First-principles data

* Cu2AgFrSe2 (C2/m), (010) in-plane biaxial strain of -2%: DFT (PBEsol) mean atomic volume 30 A^3/atom
* Ag3LiNa2C6 (R32): r2SCAN meta-GGA unit-cell parameter a 7.188 Å, unit-cell parameter c 15.87 Å, mass per unit volume 3.147 g/cm3, average nearest-neighbour interatomic distance 1.749 Å, average distance from Ag to its 2 nearest neighbors 2.034 Å
* RuB (P-6m2): r2SCAN+SOC calculated band gap 0.0 eV
* ordered Fe2Sb0.5As0.5 (Imma): r2SCAN meta-GGA mean atomic volume 15 A^3/atom
* TaSb2N3 (P4/mmm): DFT (PBEsol) bulk modulus K 142 GPa
* AlHfC2 (P4/mmm): BEEF-vdW mean atomic volume 12 A^3/atom
* Mg4S3O5 (R3): BLYP E_f -1.5 eV per atom
* NaSr2LaSe4 (P2/m), -1.5% biaxial strain in the (001) plane: r2SCAN meta-GGA static dielectric constant 13
* rutile SnO2, (110) in-plane biaxial strain of -3%: r2SCAN meta-GGA out-of-plane strain ε_⊥ for the (110) orientation 1.209 %
* Pt2Mn3 (P4/mmm): r2SCAN meta-GGA (remark: not the ground state; doubtful) E_f -0.5 eV per atom
* Ga2CuLiSe4 (I-4), uniaxial strain ε = +1.5% along [110]: vdW-DF elastic strain energy 0.878 meV per atom, axial stress under uniaxial loading (tensile positive) 0.754 GPa
* η-AuSn4 (Ccce), -3% uniaxial strain along [100]: DFT (PBEsol) (remark: without LO-TO splitting) highest-frequency Γ mode without LO–TO splitting 144 cm^-1
* ThCaBr6 (C2/m): r2SCAN+D3(BJ) mean atomic volume 36 A^3/atom
* InAgAu2 (I4/mmm): DFT (PBEsol) mean density of states in a window of roughly ±0.2 eV centred on E_F 0.310 states/eV per atom, mean magnitude of the group velocity on the Fermi surface 12.11 10⁵ m/s, G_H 21.67 GPa, VRH-averaged elastic modulus E 61.51 GPa, elastic stiffness c11 148.0 GPa, elastic stiffness c12 107.7 GPa
* HgBeS2 (P-4m2): DFT-LDA Debye temperature (elastic) 288.9 K
* antiperovskite ZnNi3C, (001) in-plane biaxial strain of -0.8%: HSE06 hybrid DFT calculated band gap 0.0 eV